When Mn10Co3N13 [#160] is calculated with DFT (r2SCAN), the crystallographic density D_x is 6.25 g/cm³, the E_compound − E_competing phases is 44 meV atom⁻¹, the cohesive energy of the solid is 4.59 eV/atom and the total DOS at the Fermi energy is 0.37 per eV per atom.
When V9ON8 [P-6m2] is calculated with DFT (r2SCAN), the magnetic moment is 0.00 μ_B/atom.
We ran r2SCAN+rVV10 on the (110) surface of YCrB4 [Pbam] and found that its WF is 3.79 eV.
When ZnMoN2 [P63mc] (temperature: 300) is calculated with Boltzmann equation in PET-MAD, on a structure that the potential relaxed and DFT didn't, the relative weight of the Wigner coherence term in κ_lat at room temperature (BTE with an ML interatomic potential) is 0.55 %, the MLIP-BTE ratio of four-phonon to total scattering for heat-conducting modes at room temperature is 7.8 %, the Λ_50 at room temperature (phonon BTE, MLIP) is 28.3 nm, the a-axis lattice thermal conductivity at room temperature (BTE, machine-learned potential) is 29.37 W/m·K, the MLIP-BTE κ_l ∥ b at room temperature is 29.37 W/m·K and the c-axis κ_lat at room temperature from Boltzmann transport with a machine-learned force field is 12.65 W/m·K.
We ran DFT (r2SCAN) on PdBa4Sb2 [#122] and found that its crystallographic density D_x is 5.40 g/cm³, its E_compound − E_competing phases is 42 meV atom⁻¹ and its cohesive energy of the solid is 3.54 eV/atom.
In experiments on CuLaO2 (R-3m), the bulk modulus is 154 GPa (delafossite, powder, 298 K, 3rd-order Birch-Murnaghan fit, high-pressure XRD). We ran r2SCAN+U on delafossite CuLaO2 and found that its bulk modulus K is 107 GPa.
When Bi2Zn [#92] is calculated with DFT (r2SCAN), the crystallographic density D_x is 7.62 g/cm³, the E_compound − E_competing phases is 95 meV atom⁻¹ and the cohesive energy of the solid is 1.92 eV/atom.
We ran isotropic Eliashberg theory in r2SCAN on Ti3ZrN3 [#12] and found that its T_c from the isotropic Eliashberg equations using r2SCAN with any SOC correction applied is 1.5 K.
We ran DFT (r2SCAN) on Co9Fe [#83] and found that its ΔH_f is -0.01 eV/atom.
We ran r2SCAN+rVV10 on the (001) surface of ZnIn2SnAs4 [I-4] (another cut) (remark: may be polar) and found that its specific surface energy is 1.01 J/m².
We ran DFT (r2SCAN) on Hf2MgYN4 [#74] and found that its crystallographic density D_x is 9.01 g/cm³, its E_compound − E_competing phases is 37 meV atom⁻¹ and its total DOS at the Fermi energy is 0.15 per eV per atom.
We ran DFT (r2SCAN) on BaB4O7 [#18] and found that its ΔH_f is -2.79 eV/atom.
When LaBaTlSi3O9 (10-1) [#9] is calculated with DFT (r2SCAN) (remark: may be polar), the specific surface energy is 0.81 J/m².
We ran DFT (r2SCAN) on Mn3FeNi6 [Pm] and found that its magnetic moment is 1.81 μ_B/atom.
When BiAuCaSr [#129] is calculated with r2SCANh, the computed minimum vertical gap between the valence and conduction bands is 0.97 eV, the crystallographic density D_x is 7.53 g/cm³ and the E_compound − E_competing phases is 44 meV atom⁻¹.
We ran hybrid DFT (HSE06) on Ta2O3Br3 [P4/mmm] and found that its atomic volume is 30.1 Å3/atom.
When PtRb2F6 [#164] is calculated with r2SCAN0, the high-frequency dielectric constant ε_∞ is 2.26, the lowest optical phonon frequency ω_opt(Γ) is 75 cm⁻¹ and the ω_max(Γ) with LO–TO splitting is 632 cm⁻¹.
We ran DFT (r2SCAN) on Nb4Zr2Hf2AgBa4Rb3O24 [#35] and found that its a-axis lattice thermal conductivity at room temperature (r2SCAN, phonon BTE) is 2.68 W/m·K, its r2SCAN lattice thermal conductivity κ_L in the b direction at room temperature from the phonon Boltzmann equation is 2.66 W/m·K, its κ_ph ∥ c (300 K, BTE, r2SCAN) is 3.01 W/m·K, its MFP below which phonons contribute 50% of κ_lat at room temperature (r²SCAN, BTE) is 4.3 nm, its κ_L (avg., isotopically pure, 300 K, r2SCAN-BTE) is 2.79 W/m·K and its proportion of heat-carrying phonon scattering due to four-phonon interactions in an r2SCAN BTE calculation at room temperature is 14.8 %.
We ran vdW-DF-cx on Zr3MgN2Cl6 [#156] and found that its magnetic moment is 0.00 μ_B/atom.
When AlZn3 [#166] is calculated with DFT (r2SCAN), the shear modulus μ is 18 GPa and the elastic modulus (E) is 52 GPa.
When Au3Ge2Si3P6 [#217] (temperature: 300) is calculated with Boltzmann equation in the hybrid HSE06, the directionally averaged HSE06 κ_L at room temperature is 0.49 W/m·K, the lowest directional lattice thermal conductivity at room temperature from the Boltzmann transport equation with HSE06 is 0.49 W/m·K, the max/min LTC anisotropy at room temperature (DFT-HSE06 + BTE) is 1.00, the mean phonon Γ/ω (HSE06, 300 K) is 7.7 % and the ratio of coherences' conductivity κ_C to total lattice thermal conductivity at room temperature (Boltzmann equation, HSE06) is 46.46 %.
When Rh4InY3O12 [#146] is calculated with DFT (r2SCAN), the magnetic moment is 0.00 μ_B/atom.
We ran ensemble Monte Carlo (on r2SCAN's valleys corrected by HSE06) on KSi3As3 [Cmc21] (bands: hse06, direction: fastest, kelvin: 300, field: 100, length: 50) (remark: still rising where the simulation ends) and found that its peak drift velocity v_p of electrons is 0.76 10⁷ cm/s.
When ThAsH [P-6m2] (temperature: 300, mass of: As, mass: 30.0) is calculated with Boltzmann equation in r2SCAN, with As's mass set to 30, the directionally averaged κ_L at room temperature from the r2SCAN phonon BTE with one element's mass altered is 33.39 W/m·K, the largest eigenvalue of κ_lat (r2SCAN, phonon BTE, T = 300 K, one element's mass altered) is 35.17 W/m·K, the minimum over directions of the lattice thermal conductivity κ_l at room temperature from r2SCAN Boltzmann transport with mass substitution on one element is 29.82 W/m·K, the ratio of κ_ph along the most conductive direction to that along the least conductive at room temperature with one element assigned a different mass (Boltzmann transport, r²SCAN meta-GGA) is 1.18, the direction-averaged κ_L at room temperature without isotope scattering (r2SCAN phonon BTE, modified atomic mass for one element) is 33.42 W/m·K and the mean fractional linewidth ⟨Γ/ω⟩ at room temperature from the phonon BTE (r2SCAN, one element assigned a different mass) is 0.47 %.